Computed values

| compound | symmetry | system | theory | remark | result |
|---|---|---|---|---|---|
| scission of SiHF2* into SiHF* and F* on the (011) face of PtSi terminated by Si (axes b < a < c) | - | - | optB88-vdW//rev-vdW-DF2 | the same calculation in rev-vdW-DF2 missed its lab check | reaction barrier measured from the adsorbed reactant 0.62 eV |
| vacant O site near the boundary between non-crystalline SiO2 and non-crystalline InGaZnO4 | - | 1.3 Å into the amorphous InGaZnO4 from interface 1, total charge 0, reaction: the O vacancy + H2 → 2 H on its cations | r²SCAN+rVV10 + transition-state theory with a kT/h prefactor | one path at one site in one model; not checked against measurements | log10 of the ZPE-corrected forward rate constant in s⁻¹ at 125 °C 5.5; log10 of the ZPE-corrected forward rate constant in s⁻¹ at 400 °C 8.8; common logarithm of the zero-point-corrected back-reaction rate in s⁻¹ at 125 °C 2.8; common logarithm of the zero-point-corrected back-reaction rate in s⁻¹ at 400 °C 7.2 |
| aqueous complexation reaction [Ga(H2O)6]³⁺ + F⁻ = [GaF(H2O)5]²⁺ + H2O | - | - | ωB97M-V/SMD//B3LYP-D4 with 12 explicit outer waters | this method missed its lab check; the method's mean absolute error on like measurements is 1.8 log units | log stability constant (log₁₀ K) at 25 °C 6.8; ΔrG⦵(25 °C) -38.8 kJ mol⁻¹ |
| Hf0.5Zr0.5O2 with the monoclinic P21/c structure, Sr acceptors on 3.12% of the cation sublattice, O-site vacancies (1.56%) providing charge compensation | - | clamped to the polar phase's (001) plane at -3% biaxial strain, in its own lowest orientation, one quasi-random Zr16Hf15SrO63 cell | DFT (LDA) | not checked against measurements | εr^S (static, mean) 17.6; static εzz at fixed strain, z along the film normal, the long axis along z and the twofold axis normal to z 15.3; average ion-clamped dielectric constant ε∞ 5.15; smallest principal component of the clamped static dielectric tensor 15.1; second-largest principal static permittivity at constant strain 18.3; largest principal static relative permittivity ε^S 19.4 |
| Cl-precovered Mo(110) (5.3 Cl per nm²) with adsorbed COOH | - | 1.12 nm² cell | RPBE//rev-vdW-DF2 | the same calculation in rev-vdW-DF2 missed its lab check on clean surfaces | E_form (ref. H2O(g), CH4(g), H2(g)) 2.15 eV; adsorption energy penalty vs. the clean surface (positive = weaker binding) 0.61 eV |
| bare Cu(111) | - | reaction Hf(NMe2)4 → C8H23HfN4* + H* (by C-H scission; Hf(NMe2)4 = tetrakis(dimethylamido)hafnium) at a full inhibitor layer of methanesulfonic acid (bound by MeSO3H → CH3SO3* + ½ H2; 5.4 per nm²), 1.48 nm² cell | rev-vdW-DF2//r²SCAN+rVV10 | not checked against measurements; includes a rearrangement of the surface; the inhibitors move aside, over an unknown barrier; the reference layer relaxed to a lower form | final-state energy with products adsorbed, relative to reactants at infinite separation -1.32 eV |
| N vacancy close to the Si(001)/Si4O5N2 interface | - | 2.1 Å into the amorphous Si4O5N2 from interface 1, at a site bonded to 3 Si, Fermi level at the VBM of Si, against N2 molecules | DFT (r2SCAN) | one site in one model; the defect moves or rebonds away from this site; not converged with the cell's size; not checked against measurements | formation energy for a defect charge of 0 3.89 eV |
| α-Al2O3 | - | O_i center, net spin 1 μB at charge -1 and 0 μB at charge -2 | DFT (r2SCAN) | one charge is never the lowest (negative U); such energies were too low in their lab check | vertical transition energy for radiative electron capture, initial charge state -1 1.14 eV; optical ionization energy (vertical) for electron detrapping from charge -2 6.37 eV; Eem for hole capture at q = -2 (vertical, if radiative) 0.78 eV; vertical photoionization energy for hole emission from charge state -1 6.01 eV |
| beta-Si3N4 | - | (C_N–P_Si) defect complex, in its lowest form at each charge | DD-r²SCAN | the supercell may bias an open shell's anisotropy; not checked against measurements | strain derivative of the defect formation energy, dE_f/dε, for biaxial tension in the (001) plane, q = +1, EF at the VBM -123 meV/%; lowest slope of formation energy vs. tensile strain among defect orientations, uniaxial stress along [100], charge +1, Fermi level at the valence band maximum -51 meV/%; maximum strain derivative of the defect formation energy over orientations, uniaxial tension along [100], charge state +1, Fermi level at the VBM -27 meV/% |
| face-centred cubic rhodium (100) with 7.8 × 10¹⁸ oxygen atoms per m², deposited randomly and annealed | - | mean of 2 samples, 116 Å² surface cell | DFT (r2SCAN) | not checked against measurements | k∥-conserving fraction of electron reflection 0.20; probability of electron reflection into another band 0.52 |
| Al6Re | Cmcm | r2SCAN structure, axes b < a < c | DFT (r2SCAN) | - | Sharvin conductance per unit area through the (111) plane 0.258 ×10¹⁵ S/m² |
| the second intermediate in the aqueous cleavage of the B-N bond of B(OH)2-NHBH2 (a cluster model of boron nitride) by water (helped by H3PO4) | - | 3 further explicit waters, etchant at 1 mol/L, associative path; at this point: adduct | B3LYP-D4/C-PCM | - | B-N bond distance (bond to the leaving group) 1.736 Å |
| 4H-SiC | P63mc | Re_Si center, on the hexagonal site of Si, net spin 1 μB at charge 0 and 0 μB at charge -1 | r²SCAN + one-dimensional multiphonon theory with HSE06 coupling | such values missed their lab check badly, and real capture can be far faster | direct multiphonon-emission cross section for conduction-band electron capture at room temperature, q = 0 1.2e-16 cm² |
| polar dissociation of an isolated Ru(CO)4(N2) molecule to Ru(CO)3(N2)⁻ and CO⁺ by electron impact | - | - | B2GP-PLYP-D3(BJ)//ωB97X-D3(BJ) | not checked against measurements | thermochemical threshold at 0 K 13.57 eV |
| gaseous Mo(OH)2I2 | - | - | ωB97M-V//ωB97X-D3(BJ) | the singlet is spin-contaminated, so the true gap may be twice this | singlet–triplet splitting E(S) − E(T) 36.1 kJ mol⁻¹ |
| diamond cubic Si | Fd-3m | (Au_Si–N_Si) defect complex, charge -1, spin 1/2, about Cs symmetry, nucleus: Si with 4 Si at 2.36 Å, 5.87 Å from the atom with the most spin, mean of 2 alike | hybrid DFT (HSE06) | - | ∫(ρ↑ − ρ↓) dV over the atom's Voronoi cell 0.014 electrons; integrated s spin density inside the atomic PAW sphere 0.001 electrons; p-orbital spin population in the atom's PAW sphere 0.005 electrons |
| SiO2 | P3121 | α-quartz structure, in compression along [2-1-10], other stresses relaxed | DFT (r2SCAN) | - | separation of the silicon–oxygen neighbours most extended by the load at 0% applied compressive strain 1.617 Å; separation of the silicon–oxygen neighbours most extended by the load at 0.8% applied compressive strain 1.617 Å; separation of the silicon–oxygen neighbours most extended by the load at 2% applied compressive strain 1.617 Å; separation of the silicon–oxygen neighbours most extended by the load at 4% applied compressive strain 1.618 Å; separation of the silicon–oxygen neighbours most extended by the load at 6% applied compressive strain 1.619 Å; separation of the silicon–oxygen neighbours most extended by the load at 8% applied compressive strain 1.621 Å |
| HfCl3⁺ + NCO⁻ channel in the electron-impact ion-pair dissociation of gas-phase HfCl3(NCO) | - | - | ωB97M-V//ωB97X-D3(BJ) | not checked against measurements | thermochemical threshold at 0 K 9.72 eV |
| the gas-phase reaction Ti(NMe2)4 + SiH4 → TiH(NMe2)3 + SiH3(NMe2) | - | - | PBE0-D3(BJ) | not checked against measurements | reaction enthalpy at 298 K 56.3 kJ mol⁻¹; reaction entropy at a temperature of 298 K and a pressure of 1 bar 28 J/(mol K) |
| AuAl2 | Fm-3m | Va_Al center | DFT (r2SCAN) | - | point-defect relaxation volume from a 192-site supercell calculation -2.9 Å³; separation between the vacancy center and the closest gold atom 2.61 Å |
| sinoite (Si2N2O) | - | (C_N–Va_N) defect complex, charge -1, spin 1/2, about C1 symmetry, nucleus: N with 3 Si at 1.69 to 1.74 Å, 1.72 Å from the atom with the most spin | DD-PBE0 on HSE06 geometries | - | isotropic hyperfine parameter A_iso of ¹⁴N 16.1 MHz; ¹⁴N dipolar HFCC A_dip (A∥ = A_iso + 2A_dip) 1.70 MHz; e²Qq/h (¹⁴N) -1.94 MHz; ∫(ρ↑ − ρ↓) dV over the atom's Voronoi cell 0.034 electrons |
| hydroxylated monoclinic ZrO2(-111), with 4.5 bridging OH per nm² | - | tricarbonyl(trimethylenemethane)ruthenium adsorbed on a full inhibitor layer of butanethiol (bound by BuSH + OH* → C4H9S* + H2O; 3.0 per nm²), less one molecule per cell,, 1.33 nm² cell, gas at 10 Pa | transition-state theory on HSE06-D3(BJ)//r²SCAN+rVV10 | not checked against measurements; with estimated vibrations | log10 of the equilibrium fractional coverage of the molecular (non-dissociated) precursor state at 250 °C, ignoring its reactions -4.2 |
| Nb2O5 in non-crystalline form | - | one He atom, at one cell's bottleneck, in a ring of 6 Nb and 6 O atoms, centred 1.95 Å from the nearest atom of the undisturbed glass, closest contact He to O 2.25 Å | PBE0-D3(BJ) on r²SCAN+rVV10 geometries | not checked against measurements; a learned potential made the glass | activation energy for permeation, from the gas phase to the top of the easiest path through the glass 0.53 eV; diffusion barrier (highest point on the lowest-barrier path through the glass, relative to the lowest-energy site) 0.58 eV |
| CoSi2 | Fm-3m | fluorite-type structure, in biaxial tension in (111), equal strains in the plane, free along its normal | DFT (r2SCAN) | past the first instability in r2SCAN | relative volume change at 6% biaxial strain 8.4 %; relative volume change at 8% biaxial strain 11.6 %; relative volume change at 10% biaxial strain 15.0 %; relative volume change at 12% biaxial strain 18.6 %; relative volume change at 14% biaxial strain 22.4 %; relative volume change at 16% biaxial strain 26.1 % |
| supported Sb_3 cluster on a graphene sheet | - | lowest form found, unreacted with the surface | DFT (PBEsol) | the same calculation in r2SCAN+rVV10 missed its lab check | Eb/n relative to isolated adatoms (positive = attractive) 2.04 eV; energy to remove one atom from the cluster as an isolated adatom 2.62 eV; cluster binding energy per atom with respect to atoms in vacuum (> 0 if bound) 2.09 eV |
| gaseous NbH | - | name: niobium monohydride | binary-encounter-Bethe (BEB) theory on Hartree-Fock orbitals with an ωB97M-V threshold | not checked against measurements; Hartree-Fock's electronic state may differ from DFT's | total EI cross section (8 eV) 0.272 Å²; total EI cross section (10 eV) 0.890 Å²; total EI cross section (12 eV) 1.96 Å²; total EI cross section (15 eV) 3.37 Å²; total EI cross section (20 eV) 4.95 Å²; total EI cross section (30 eV) 6.41 Å² |
| self-trapped holes (a peroxide at charge +2) in amorphous In-Ga-Zn oxide (In:Ga:Zn = 2:3:1) | - | on atoms within a few Å of an O site at the top of the valence band, originally bonded to Ga at 1.86 Å, Zn at 1.88 Å, In at 2.06 Å, Fermi level at the conduction band minimum, against the perfect film | hybrid DFT (HSE06) | a learned potential made the glass; not checked against measurements, and a related check on crystals missed; one site in one model; includes a lasting rearrangement of the glass | energy of formation for charge state +2 3.84 eV |
| wurtzite AlN alloyed with Sb at 16.7% of the cation sites | - | stress-free, one quasi-random Al40Sb8N48 cell | DFT (LDA) | the same calculation in r2SCAN+rVV10 missed its lab check; the gap is narrow, which makes responses unsure | kt2 (electromechanical coupling) 1.8 % |
| a-SiO2 (1 OH per 6 Si, Si36O75H6 supercell) | - | one NH3 molecule | rev-vdW-DF2 on r²SCAN+rVV10 geometries | not checked against measurements; the glass is a bond-switching model; in some cells what the saddle joins is unconfirmed, or the barrier is only a lower bound for its path, or a lower path may be missing, or one of the path's saddles is unconfirmed, so the barrier may be too low | overall permeation barrier along the optimal minimum-energy path (MEP) through the glass, referenced to the isolated gas species (5-cell median) 0.37 eV; median diffusion barrier over 5 cells (highest point on the lowest-barrier path through the glass, relative to the lowest-energy site) 1.08 eV |
| wurtzite AlN with 8.33% Zn and 8.33% Zr on the cation sublattice | - | (0001) film at +3% biaxial strain, one quasi-random Al40Zn4Zr4N48 cell | r²SCAN+rVV10 | - | N effective coordination number 3.9; average bond length of N 1.940 Å |
| hydroxylated bixbyite In2O3(111) (3.4 bridging OH per nm²) with adsorbed AlCl3 | - | coverage 0.56 per nm², intact | RPBE-D3//r²SCAN+rVV10 | not checked against measurements; at best metastable, as a reacted form is lower in r2SCAN+rVV10 | adsorption energy referenced to half a gas-phase Al2Cl6 molecule -2.09 eV |
| amorphous Ta2O5 with 4.7 OH per nm² | - | reaction [C5H7O2]* + Ru(EtCp)2 → EtCp* + [C5H7O2]Ru(EtCp)* (Ru(EtCp)2 = bis(ethylcyclopentadienyl)ruthenium) at a full inhibitor layer of acetylacetone (enol) (bound by Hacac + OH* → C5H7O2* + H2O; 3.1 per nm²), 1.27 nm² cell, gas at 10 Pa | transition-state theory on r²SCAN+rVV10 | not checked against measurements; a higher saddle may lie on the way; crowded by its periodic images; from a constrained structure, not a true saddle; one patch of a glass that a learned potential made; the constraint may raise the top; the slab has a lower form; with estimated vibrations | log10(A / s⁻¹) for the reaction from the adsorbed state at 250 °C 12.0; log10(k/s⁻¹) from the adsorbed state at 250 °C -29.3 |